Within r2SCAN, Mg2HgF6 in P-31m is found to have a 5d-projected electron count per Hg site in the occupied bands of 9.9, a DOS-weighted average of E − E_VBM over occupied Hg 5d states of -3.24 eV, a 2p-projected electron count per F site in the occupied bands of 5.8 and a DOS-weighted average of E − E_VBM over occupied F 2p states of -2.21 eV. C13H18N2O3 in P21 was studied in r2SCAN+rVV10, where its 2p-projected electron count per C site in the occupied bands equals 2.7, its DOS-weighted average of E − E_VBM over occupied C 2p states equals -5.86 eV, its 1s-projected electron count per H site in the occupied bands equals 0.7, its DOS-weighted average of E − E_VBM over occupied H 1s states equals -5.98 eV, its 2p-projected electron count per O site in the occupied bands equals 4.2 and its DOS-weighted average of E − E_VBM over occupied O 2p states equals -4.90 eV. LaPtZn in Pnma was studied in r2SCAN, where its 5d-projected electron count per La site in the occupied bands equals 2.4, its mean energy of the filled lanthanum 5d states measured from the Fermi level equals -2.66 eV, its 4f-projected electron count per La site in the occupied bands equals 0.2, its mean energy of the filled lanthanum 4f states measured from the Fermi level equals -2.14 eV, its 5d-projected electron count per Pt site in the occupied bands equals 9.1 and its mean energy of the filled platinum 5d states measured from the Fermi level equals -3.40 eV. Cu2ScSe3 in C2/m was studied in r2SCAN, where its 3d-projected electron count per Cu site in the occupied bands equals 9.7, its mean energy of the filled copper 3d states measured from the Fermi level equals -2.34 eV, its 3d-projected electron count per Sc site in the occupied bands equals 1.7, its 4p-projected electron count per Se site in the occupied bands equals 4.7 and its mean energy of the filled selenium 4p states measured from the Fermi level equals -2.89 eV. Ca14Si19 in R-3c was studied in r2SCAN, where its 3p-projected electron count per Si site in the occupied bands equals 3.5 and its mean energy of the filled silicon 3p states measured from the Fermi level equals -3.06 eV. CuBi2 in C2/m was studied in r2SCAN+rVV10, where its 3d-projected electron count per Cu site in the occupied bands equals 9.7, its mean energy of the filled copper 3d states measured from the Fermi level equals -3.51 eV, its 6s-projected electron count per Bi site in the occupied bands equals 1.9, its mean energy of the filled bismuth 6s states measured from the Fermi level equals -10.98 eV, its 6p-projected electron count per Bi site in the occupied bands equals 3.2 and its mean energy of the filled bismuth 6p states measured from the Fermi level equals -3.12 eV. C30H32N2 in P-1 was studied in r2SCAN+rVV10, where its 2p-projected electron count per C site in the occupied bands equals 2.9, its DOS-weighted average of E − E_VBM over occupied C 2p states equals -4.77 eV, its 1s-projected electron count per H site in the occupied bands equals 0.7, its DOS-weighted average of E − E_VBM over occupied H 1s states equals -5.56 eV, its 2p-projected electron count per N site in the occupied bands equals 3.3 and its DOS-weighted average of E − E_VBM over occupied N 2p states equals -3.47 eV. Ca3ZnIn12 in P4/mmm was studied in r2SCAN, where its 3d-projected electron count per Zn site in the occupied bands equals 10, its mean energy of the filled zinc 3d states measured from the Fermi level equals -7.55 eV, its 5s-projected electron count per In site in the occupied bands equals 1.3, its mean energy of the filled indium 5s states measured from the Fermi level equals -4.99 eV, its 5p-projected electron count per In site in the occupied bands equals 2.1 and its mean energy of the filled indium 5p states measured from the Fermi level equals -2.96 eV. Within r2SCAN+rVV10, AgSb3 in R-3m is found to have a 4d-projected electron count per Ag site in the occupied bands of 9.8, a mean energy of the filled silver 4d states measured from the Fermi level of -5.12 eV, a 5s-projected electron count per Sb site in the occupied bands of 1.8, a mean energy of the filled antimony 5s states measured from the Fermi level of -9.19 eV, a 5p-projected electron count per Sb site in the occupied bands of 3.3 and a mean energy of the filled antimony 5p states measured from the Fermi level of -3.12 eV. Within r2SCAN, Cs2Be3S4 in Ibam is found to have a 5p-projected electron count per Cs site in the occupied bands of 5.9, a DOS-weighted average of E − E_VBM over occupied Cs 5p states of -7.90 eV, a 3p-projected electron count per S site in the occupied bands of 4.8 and a DOS-weighted average of E − E_VBM over occupied S 3p states of -1.79 eV. Within r2SCAN, SrNiZn2 in Cmcm is found to have a 3d-projected electron count per Ni site in the occupied bands of 9.2, a mean energy of the filled nickel 3d states measured from the Fermi level of -1.62 eV, a 3d-projected electron count per Zn site in the occupied bands of 10 and a mean energy of the filled zinc 3d states measured from the Fermi level of -7.34 eV. CaCo3Rh3As4 in P-6m2 was studied in r2SCAN, where its 4p-projected electron count per As site in the occupied bands equals 3.7 and its mean energy of the filled arsenic 4p states measured from the Fermi level equals -4.72 eV. Ca3Ir4Si4 in Immm was studied in r2SCAN, where its 5d-projected electron count per Ir site in the occupied bands equals 8.3, its mean energy of the filled iridium 5d states measured from the Fermi level equals -2.96 eV, its 3p-projected electron count per Si site in the occupied bands equals 3.0 and its mean energy of the filled silicon 3p states measured from the Fermi level equals -3.68 eV. FrCo5Se8 in C2/m was studied in r2SCAN, where its 3d-projected electron count per Co site in the occupied bands equals 7.7, its mean energy of the filled cobalt 3d states measured from the Fermi level equals -1.95 eV, its 4p-projected electron count per Se site in the occupied bands equals 4.5 and its mean energy of the filled selenium 4p states measured from the Fermi level equals -3.81 eV. Within r2SCAN, Ti6PdGe in Pm-3 is found to have a 4p-projected electron count per Ge site in the occupied bands of 3.3 and a mean energy of the filled germanium 4p states measured from the Fermi level of -3.23 eV. Within r2SCAN, Ca8In2Bi in C2/m is found to have a 5s-projected electron count per In site in the occupied bands of 1.6, a mean energy of the filled indium 5s states measured from the Fermi level of -5.54 eV, a 5p-projected electron count per In site in the occupied bands of 3.9, a mean energy of the filled indium 5p states measured from the Fermi level of -1.41 eV, a 6s-projected electron count per Bi site in the occupied bands of 1.9 and a mean energy of the filled bismuth 6s states measured from the Fermi level of -11.28 eV. D019 NbCo3 was studied in r2SCAN, where its 4d-projected electron count per Nb site in the occupied bands equals 4.4, its mean energy of the filled niobium 4d states measured from the Fermi level equals -2.88 eV, its 3d-projected electron count per Co site in the occupied bands equals 7.8 and its mean energy of the filled cobalt 3d states measured from the Fermi level equals -2.02 eV. Within r2SCAN, Y4Ti3SnO14 in R-3m is found to have a 5p-projected electron count per Sn site in the occupied bands of 0.9, a DOS-weighted average of E − E_VBM over occupied Sn 5p states of -3.84 eV, a 2p-projected electron count per O site in the occupied bands of 4.9 and a DOS-weighted average of E − E_VBM over occupied O 2p states of -2.14 eV. Within r2SCAN, La2CuZn4Si3 in P-4m2 is found to have a 3d-projected electron count per Zn site in the occupied bands of 9.9, a mean energy of the filled zinc 3d states measured from the Fermi level of -7.89 eV, a 3p-projected electron count per Si site in the occupied bands of 3.6 and a mean energy of the filled silicon 3p states measured from the Fermi level of -3.20 eV. Within r2SCAN, Zr2V3Ni in P63/mmc is found to have a 4d-projected electron count per Zr site in the occupied bands of 3.2, a mean energy of the filled zirconium 4d states measured from the Fermi level of -1.58 eV, a 3d-projected electron count per V site in the occupied bands of 4.0, a mean energy of the filled vanadium 3d states measured from the Fermi level of -1.30 eV, a 3d-projected electron count per Ni site in the occupied bands of 8.7 and a mean energy of the filled nickel 3d states measured from the Fermi level of -2.36 eV. Within r2SCAN, Ba3AgGa in C2/m is found to have a 4p-projected electron count per Ga site in the occupied bands of 2.9 and a mean energy of the filled gallium 4p states measured from the Fermi level of -1.67 eV. InGaRhS4 in Imma was studied in r2SCAN, where its 4d-projected electron count per Rh site in the occupied bands equals 7.9, its mean energy of the filled rhodium 4d states measured from the Fermi level equals -3.08 eV, its 3p-projected electron count per S site in the occupied bands equals 4.5 and its mean energy of the filled sulfur 3p states measured from the Fermi level equals -4.39 eV. Within r2SCAN, Y3Pt2Au in P4/mmm is found to have a 4d-projected electron count per Y site in the occupied bands of 2.1, a mean energy of the filled yttrium 4d states measured from the Fermi level of -2.92 eV, a 5d-projected electron count per Pt site in the occupied bands of 9.0, a mean energy of the filled platinum 5d states measured from the Fermi level of -3.50 eV, a 5d-projected electron count per Au site in the occupied bands of 9.6 and a mean energy of the filled gold 5d states measured from the Fermi level of -5.15 eV. Sr6InCr(BO3)6 in R-3 was studied in r2SCAN+U, where its 5s-projected electron count per In site in the occupied bands equals 0.5, its DOS-weighted average of E − E_VBM over occupied In 5s states equals -5.87 eV, its 5p-projected electron count per In site in the occupied bands equals 0.7, its DOS-weighted average of E − E_VBM over occupied In 5p states equals -4.45 eV, its 3d-projected electron count per Cr site in the occupied bands equals 4.1 and its DOS-weighted average of E − E_VBM over occupied Cr 3d states equals -1.96 eV. NiCr2V3(PO4)6 in P1 was studied in r2SCAN+U, where its 3d-projected electron count per Ni site in the occupied bands equals 8.2, its DOS-weighted average of E − E_VBM over occupied Ni 3d states equals -3.19 eV, its 3d-projected electron count per Cr site in the occupied bands equals 4.0, its DOS-weighted average of E − E_VBM over occupied Cr 3d states equals -4.08 eV, its 3d-projected electron count per V site in the occupied bands equals 3.0 and its DOS-weighted average of E − E_VBM over occupied V 3d states equals -3.12 eV. Ag14GaSn in Amm2 was studied in r2SCAN, where its 4d-projected electron count per Ag site in the occupied bands equals 9.9, its mean energy of the filled silver 4d states measured from the Fermi level equals -4.85 eV, its 4s-projected electron count per Ga site in the occupied bands equals 1.5, its mean energy of the filled gallium 4s states measured from the Fermi level equals -6.12 eV, its 4p-projected electron count per Ga site in the occupied bands equals 2.5 and its mean energy of the filled gallium 4p states measured from the Fermi level equals -3.49 eV. Within r2SCAN, Zr2NiIr2CuAl2 in P-4m2 is found to have a 3d-projected electron count per Cu site in the occupied bands of 9.7, a mean energy of the filled copper 3d states measured from the Fermi level of -3.45 eV, a 3p-projected electron count per Al site in the occupied bands of 2.5 and a mean energy of the filled aluminum 3p states measured from the Fermi level of -3.62 eV. Within r2SCAN+U, Li5Ni4MnO10 in P-1 is found to have a 3d-projected electron count per Ni site in the occupied bands of 8.1, a DOS-weighted average of E − E_VBM over occupied Ni 3d states of -3.47 eV, a 3d-projected electron count per Mn site in the occupied bands of 4.8, a DOS-weighted average of E − E_VBM over occupied Mn 3d states of -5.04 eV, a 2p-projected electron count per O site in the occupied bands of 5.1 and a DOS-weighted average of E − E_VBM over occupied O 2p states of -3.58 eV. BaSr7Cu3Co5O24 in Cm was studied in r2SCAN+U, where its 2p-projected electron count per O site in the occupied bands equals 5.0 and its mean energy of the filled oxygen 2p states measured from the Fermi level equals -2.30 eV. TiGeSi in Cmcm was studied in r2SCAN, where its 3d-projected electron count per Ti site in the occupied bands equals 3.1, its mean energy of the filled titanium 3d states measured from the Fermi level equals -2.39 eV, its 4s-projected electron count per Ge site in the occupied bands equals 1.4, its mean energy of the filled germanium 4s states measured from the Fermi level equals -9.30 eV, its 4p-projected electron count per Ge site in the occupied bands equals 2.8 and its mean energy of the filled germanium 4p states measured from the Fermi level equals -4.19 eV. CrNbVO6 in P42nm was studied in r2SCAN+U, where its 3d-projected electron count per Cr site in the occupied bands equals 4.0, its DOS-weighted average of E − E_VBM over occupied Cr 3d states equals -2.45 eV, its 4d-projected electron count per Nb site in the occupied bands equals 2.4, its DOS-weighted average of E − E_VBM over occupied Nb 4d states equals -4.93 eV, its 3d-projected electron count per V site in the occupied bands equals 2.9 and its DOS-weighted average of E − E_VBM over occupied V 3d states equals -3.27 eV. C18H10CrN2O6 in P-1 was studied in r2SCAN+rVV10, where its 2p-projected electron count per C site in the occupied bands equals 2.5, its DOS-weighted average of E − E_VBM over occupied C 2p states equals -5.30 eV, its 2p-projected electron count per O site in the occupied bands equals 4.4 and its DOS-weighted average of E − E_VBM over occupied O 2p states equals -5.99 eV.